Simulation summary

r²SCAN ΔSCF on r²SCAN+rVV10 geometries gives an F atom (in FS; bonded to S) of reacted SF4 (split into FS (on Si) and 3 × F (on Si)) on bare Si(100), with buckled dimers (p(2×2)) (coverage 0.85 per nm²) (remark: not checked against measurements; other products may be lower; less sure, as electrons probably drifted into a level that the hole pulls down) a F 1s CLS w.r.t. site-averaged S-bound F in SF4(g) of -3.98 eV and a final-state (screening) part of the F 1s shift (relative to F bonded to S in gaseous SF4, the mean over its unlike such atoms) of -2.83 eV.